First-principles data

Cd substituting for Pb in PbO2 (space group Pnma) (25% Cd) was studied in DFT (r2SCAN), where its density of states within about 0.4 eV of the Fermi level equals 0.812 states/eV per atom. V(Zr)^0 (site 2 of 2) in ordered Hf0.6Zr0.4N (space group #8) (30-atom cell) was studied in DFT (PBEsol), where its density of states within about 0.4 eV of the Fermi level equals 0.310 states/eV per atom. Pt(Co) in Ag2Al2Co (space group #160) (1 in 7) was studied in DFT (PBEsol), where its density of states within about 0.4 eV of the Fermi level equals 0.591 states/eV per atom, its spin polarisation near the Fermi level equals -27.57 %, its net spin moment of the cell equals 5.799 μB and its largest spin moment on one atom equals 1.020 μB. Sn(In) (site 1 of 3) in In5TaTi6 (space group #65) (20% Sn) was studied in PBEsol+SOC, where its density of states within about 0.4 eV of the Fermi level equals 0.959 states/eV per atom.